First-principles data

tetragonal TaAu₅ (space group P4/mmm, #123), (110) surface plane, 6.2 Å thick film
functional: PET-OMAD-S (machine-learned potential)
surface energy σ: 1.5 J m⁻²

triclinic bismuth tantalate, substitutional Lu on the Bi site (Lu_Bi) (site 2 of 2), 1 out of 4
functional: hybrid DFT (HSE06)
length of lattice vector a: 5.486 angstrom
b lattice parameter: 7.730 angstrom
c-axis length: 7.694 angstrom
mean distance between the dopant and its 7 nearest neighbours: 2.331 angstrom
relative variation of the volume per atom: -2.889 %

CoNi3Cu4 (space group R3m), (11-20) surface, 3.7 Å film
functional: DFT (PBEsol)
remark: doubtful
N(E) within ~0.2 eV of E_F: 1.092 states/eV per atom
spin polarization around the Fermi energy: -67.17 %

rhombohedral SnPbSi₄CGe₅ (space group R3, #146)
functional: DFT (PBEsol)
remark: doubtful: the cell and its end members may not have kept one structure
alloy formation enthalpy from the R3 parent compounds Sn₂Si₄CGe₅ and Pb₂Si₄CGe₅: 29.55 meV/atom

orthorhombic BaO₆Cl₂ (space group Fdd2, #43)
functional: DD-r2SCANH
calculated widest DOS gap near the Fermi level E_F: 9.837 eV
calculated gap between the highest occupied and lowest unoccupied levels: 9.837 eV

trigonal TiPt₂S₅Se (space group P3m1, #156), substitutional Sb on the Se site (Sb_Se), 1 out of 4
functional: HSE06+D3(BJ)
calculated gap between the highest occupied and lowest unoccupied levels: 0.000 eV

trigonal Cs₂BiF₆ (space group P3̄m1, #164), (101̄0) surface plane, 5.6 Å thick film
functional: DFT-LDA
calculated VBM–CBM gap: 0.0 eV

orthorhombic VMoPtNi (space group Pmmm, #47), substitutional Fe on the vanadium site (Fe_V), 1 out of 8
functional: DFT (r2SCAN)
length of lattice vector a: 3.602 angstrom
b lattice parameter: 3.768 angstrom
c-axis length: 3.957 angstrom
mean distance between the dopant and its 12 nearest neighbours: 2.675 angstrom
relative variation of the volume per atom: -0.052 %

CoPd12In3 (space group P4/mmm), neutral Pd vacancy (site 3 of 5), 32-atom cell
functional: DFT (r2SCAN)
N(E) within ~0.4 eV of E_F: 0.726 states/eV per atom
spin polarization around the Fermi energy: -12.38 %
net spin magnetization integrated over the cell: 6.308 Bohr magnetons
largest local spin magnetic moment μ_spin: 2.247 Bohr magnetons

rhombohedral VHf₂TaC₄ (space group R3̄m, #166), substitutional Zr on the Hf site (Zr_Hf), 1 out of 8
functional: DFT (r2SCAN)
energy of substitution: 0.2 eV

orthorhombic gold(I) iodide (space group Cmme, #67), substitutional Cl on the I site (Cl_I), 1 out of 16
functional: r2SCAN+rVV10
remark: doubtful: it includes the strain energy of another functional's geometry
energy of substitution: -0.1 eV

orthorhombic Fe₃PtNi₂ (space group Cmmm, #65)
functional: DFT-LDA
total magnetic moment per atom: 1.6 μB/atom